Within detailed balance with unit sticking on RPBE//rev-vdW-DF2, MoF$_{4}$(ads) on Mo$_{3}$Si(110) with Si termination (remark: the same calculation in rev-vdW-DF2 missed its lab check on binding energies; a bond is so stretched that an adsorbate may be little more than its pieces) is found to have a log10(k$_{des}$/s⁻¹) at 200 °C of -2.3, a log10(k$_{des}$/s⁻¹) at 300 °C of 1.4 and a log10(k$_{des}$/s⁻¹) at 400 °C of 4.0.

Within DD-PBE0, a-InGaZnO (In:Ga:Zn = 1:4:1) with one O atom replaced by Cl (at an O site originally bonded to Ga at 1.83 Å, Ga at 1.87 Å, In at 2.25 Å, Fermi level at the conduction band minimum, against ½Cl2 and ½O2) (remark: a learned potential made the glass; not checked against measurements; one site in one model) is found to have a charged-state formation energy (q = +1) of 2.57 eV and a charged-state formation energy (q = -1) of 2.74 eV.

F2 adsorbed on bare Pt(111) (coverage 0.94 per nm², reacted: split into 2 × F (on Pt), 1 F-F bond opened) was studied in vdW-DF2, where its shortest bond from adsorbate F to surface Pt equals 2.00 Å.

Within PBE0-D3(BJ)//ωB97X-D3(BJ), dissociative electron attachment to gas-phase IrH(CO)$_{2}$ yielding Ir(CO)$_{2}$⁻ + H (remark: not checked against measurements) is found to have a 0 K thermochemical limit for the reaction of 0.72 eV.

The reaction O-H* + MoO2Cl2 → O-MoO2Cl* + HCl at a full inhibitor layer of hexanethiol (bound by HexSH + OH* → C6H13S* + H2O; 4.5 per nm²) on a-Al$_{2}$O$_{3}$ (7.2 OH/nm²) (1.11 nm² cell) was studied in rev-vdW-DF2//r2SCAN+rVV10 (remark: not checked against measurements; one patch of a glass that a learned potential made; the slab has a lower form), where its E$_{TS}$ relative to the separated reactants equals 1.14 eV, its activation energy E$_{a}$ referenced to the adsorbed state equals 1.45 eV, its reaction energy from the separated reactants to the adsorbed products equals 0.68 eV and its reaction energy to the fully separated products, referenced to the separated reactants equals 0.50 eV.

an isolated neutral H–In atom pair (lowest electronic state found, classical scattering by the repulsive part of the potential, In striking H at rest, by laboratory energy) was studied in scalar-relativistic r2SCAN (remark: not checked against measurements), where its S$_{n}$ at 11491 eV equals 220 eV Å², its S$_{n}$ at 34472 eV equals 316 eV Å², its S$_{n}$ at 114907 eV equals 389 eV Å² and its S$_{n}$ at 344720 eV equals 373 eV Å².

The reaction Ni(hfac)2* → Ni(hfac)2(g) at the added Ni atom (originally bonded to 4 Cl) on NiCl$_{2}$(10$\bar{1}$4) surface with one added formula unit of NiCl$_{2}$ (1.44 nm² cell) was studied in r2SCAN+rVV10 (remark: not checked against measurements; a structure isn't fully relaxed; another spin state is close in energy; crowded by its periodic images), where its energy cost of releasing the etch product from the surface into the gas phase equals 1.64 eV.

the gas-phase dissociative electron attachment e⁻ + Hf(CF3)(OMe)3 → Hf(OMe)3⁻ + CF3 was studied in r2SCAN-D4//ωB97X-D3(BJ) (remark: not checked against measurements), where its 0 K thermochemical limit for the reaction equals 3.06 eV.

the gas-phase dissociative ionization e⁻ + SnMe2(OH) → SnMe2 + OH⁺ + 2 e⁻ was studied in B2GP-PLYP-D3(BJ)//ωB97X-D3(BJ) (remark: not checked against measurements), where its 0 K thermochemical limit for the reaction equals 15.72 eV.

An O atom (bonded to 2 Si at 1.61 to 1.62 Å with an angle of 120°; 3.3 Å from the defect's centre; 0.5 Å into the amorphous SiO2 from the interface) at a Si dangling bond (backed by three Si, a centre of the Pb family) (charge -1; 1.8 Å into the Si from the interface) in a stack of SiO2 on Si(110) (model 2) was studied in PBEsol ΔSCF on HSE06 geometries (remark: atoms' shifts narrowly missed their lab check; one small model of the interface), where its XPS binding-energy shift of O 1s from the same atom's defect-free value equals -0.53 eV, its O 1s binding-energy shift excluding final-state screening, vs. the same atom with no defect equals -0.50 eV and its final-state relaxation contribution to the O 1s BE shift vs. the same atom with no defect equals -0.03 eV.

Within PBEsol on r2SCAN geometries, an extra Zn atom in amorphous Al2O3 (charge +1, Fermi level at mid-gap, mean over cells' lowest sites) (remark: not checked against measurements; a learned potential made the glass) is found to have an incorporation energy with respect to bulk Zn of 1.48 eV and an incorporation energy relative to an isolated Zn atom of -0.10 eV.

an extra Tl atom in hydrogenated amorphous silicon nitride (SiN:H) with 20% H (charge +1, mean over cells) was studied in PBEsol on r2SCAN geometries (remark: not checked against measurements; the glass is a bond-switching model; the guest binds to a flaw of the glass in some cells), where its overall barrier to travel 10 Å from the most stable position equals 2.35 eV.

the electron-induced heterolytic dissociation Ni(CO)$_{2}$(OH$_{2}$) → Ni(CO)$_{2}$⁻ + H$_{2}$O⁺ in the gas phase was studied in ωB97M-V//ωB97X-D3(BJ) (remark: not checked against measurements; the double hybrid and the other functionals disagree), where its 0 K thermochemical limit for the reaction equals 12.51 eV.

N-doped 180° (100) domain wall (N on the O site) in the polar orthorhombic Pca2_1 phase of HfO$_{2}$ (with the tetragonal pattern kept and the polar layers in register, charge -1, defect at (0.25, 0.25, 0.25) of the non-polar parent's cell, 4-fold O site, one defect per 51 Å² of wall, wall moving with oxygen staying in its cation tetrahedron) was studied in PBEsol on r2SCAN+rVV10 geometries (remark: not checked against measurements; the fixed cell favours places midway through a step; depends on the cell's width; uncorrected for its images' field, which can attract the wall), where its E$_{a}$ for the wall step through the defect, easier direction equals 0.363 eV, its E$_{a}$ for the wall step through the defect, harder direction equals 0.373 eV, its overall activation energy for the domain wall to cross the defect, easier direction equals 0.410 eV and its maximum cumulative energy rise as the domain wall passes the defect, harder direction equals 0.452 eV.

Within rev-vdW-DF2//r2SCAN+rVV10, the reaction Ge2H6(g) → Ge2H5* + H* (dissociative adsorption) at two bonded surface atoms (bare Ge and bare Ge) on H/Ge(110) surface, H-covered everywhere but the reaction site (1.36 nm² cell) (remark: not checked against measurements) is found to have an adsorption energy prior to reaction, negative for binding of -0.38 eV and a reaction energy relative to the separated reactants of -1.42 eV.

ZrBe$_{2}$ intermetallic in P6/mmm, #191 (r2SCAN structure) was studied in HSE06 + Boltzmann transport with a constant relaxation time (remark: the same calculation in r2SCAN missed its lab check on Hall coefficients for a constant mean free path; the lattice has imaginary phonons at 295 K in one or more functionals), where its ordinary R$_{H}$ at 295 K (H ∥ a, low-field limit, negative if electron-like) equals 0.790 ×10⁻¹⁰ m³/C, its initial slope dρ_H/dB of the ordinary Hall resistivity at 295 K for B ∥ c (negative if electron-like) equals 4.13 ×10⁻¹⁰ m³/C and its low-field ordinary Hall constant at 295 K, averaged over field directions (positive if hole-like) equals 1.90 ×10⁻¹⁰ m³/C.